| compound | symmetry | method | remark | magnetization M [μB/atom] |
|---|---|---|---|---|
| TiPS3 | No. 148 | PBE+D3(BJ) | doubtful | 0.08 |